{"formula": "Mo2SeTe3", "sg": "#156", "xc": "rev-vdW-DF2", "unit-cell parameter a [Å]": 3.479, "c [Å]": 13.89, "density ρ [g/cm^3]": 7.453, "nearest-neighbor distance averaged over all atoms [Å]": 2.669, "shortest center-to-vertex distance in the Te coordination polyhedron [Å]": 2.718, "largest Te–ligand distance in the first coordination shell [Å]": 2.730}
{"formula": "BiSb5Se6", "sg": "#156", "xc": "MACE-MPA-0+D3(BJ) (machine-learned potential)", "heat of formation [eV atom⁻¹]": -0.28}